Simulation summary

bare β-Ga2O3(010), ordered monolayer of the amine C12H27N (R-NH2 → RNH2*, R = dodecyl), 4.37 molecules per nm², 3 per cell
functional: BEEF-vdW on rev-vdW-DF2 geometries
remark: not checked against measurements; the uncoated surface has a lower, rebuilt form; includes a rearrangement of the surface
grafting energy per molecule from the vapour onto the ungrafted surface (favourable when negative): -2.01 eV

clean gold (111) surface, ordered monolayer of the phosphonic acid C11H25O4P (R-PO(OH)2 → RPO3H* + ½ H2, R = 11-hydroxyundecyl), areal density 3.92 nm⁻², 2-molecule supercell
functional: rev-vdW-DF2
remark: not checked against measurements; without the herringbone reconstruction
grafting energy per molecule from the vapour onto the ungrafted surface (favourable when negative): -1.31 eV
SAM formation energy per area vs the unfunctionalized surface and gas-phase precursor (favorable when negative): -5.1 eV/nm²
WF of the uncoated surface: 5.49 eV

bare Co(0001), ordered monolayer of the carboxylic acid C7H5F9O2 (R-COOH → RCOO* + ½ H2, R = 1H,1H,2H,2H-perfluorohexyl), 3.17 molecules per nm², 1 per cell
functional: r2SCAN+rVV10 on rev-vdW-DF2 geometries
remark: not checked against measurements
grafting energy per molecule from the vapour onto the ungrafted surface (favourable when negative): -1.58 eV
WF of the uncoated surface: 5.14 eV

bare hex-La₂O₃(0001), ordered monolayer of the sulfonic acid C6H6O3S (R-SO3H → RSO3* + H*, R = phenyl, H* on a surface anion), areal density 3.74 nm⁻², 2-molecule supercell
functional: BEEF-vdW on rev-vdW-DF2 geometries
remark: not checked against measurements; includes a rearrangement of the surface
grafting energy per molecule from the vapour onto the ungrafted surface (favourable when negative): -2.44 eV